Calculated properties

amorphous SiO₂ film surface with an areal OH density of 4.1/nm², reaction O-H* + HfCl4 → O-HfCl3* + HCl at a full inhibitor layer of butyltrihydroxysilane (bound by Si(nBu)(OH)3 + H* → SiC4H11O2* + H2O; 2.8 per nm²), less one molecule per cell,, 1.45 nm² surface unit cell by r2SCAN+rVV10 (remark: one patch of a glass that a learned potential made; the slab has a lower form) → Bader charge of the reacting O atom at the transition state -1.50 e, Bader charge of the reacting H atom at the transition state 0.46 e, Bader charge of the reacting Hf atom at the transition state 2.57 e, Bader charge of the reacting Cl atom at the transition state -0.48 e
amorphous HfO2 with 6.7 OH per nm², reaction O-H* + MoCl5 → O-MoCl4* + HCl at a full inhibitor layer of aniline (bound by aniline + OH* → C6H6N* + H2O; 4.2 per nm²), 1.19 nm² cell by r2SCAN+rVV10 (remark: one patch of a glass that a learned potential made) → Bader charge of the reacting O atom at the transition state -1.21 e, Bader charge of the reacting H atom at the transition state 0.41 e, Bader charge of the reacting Mo atom at the transition state 1.96 e, Bader charge of the reacting Cl atom at the transition state -0.41 e